DFT results

PBEsol on rescaled r²SCAN geometries run on excess argon atom in a-Ti₃₅Al₁₅N₅₀, in one cell, at the most stable site, with nearby atoms N 2.80, Al 2.87, N 3.03, N 3.04, Al 3.06, N 3.09, Al 3.11, Ti 3.14, N 3.15, N 3.17, Ti 3.32, Ti 3.43, Ti 3.74, Ti 4.02 Å away, without zero-point energy (remark: not checked against measurements; a site's energy may be too low, if the glass itself settled; a cell of the glass isn't fully settled; a most stable site has a host atom moved to another place, and a lower one may have been missed; a learned potential made the glass) finished: solution energy at the most stable site per atom, relative to Ar gas = 0.93 eV
r²SCAN+rVV10 run on pyridine adsorbed on Cu(100), with half a layer of Cl in fourfold hollows (c(2×2)), not dissociated, surface concentration 0.99E14 cm-2 (remark: not checked against measurements) finished: electronic adsorption energy ΔE_ads, exothermic negative = -0.36 eV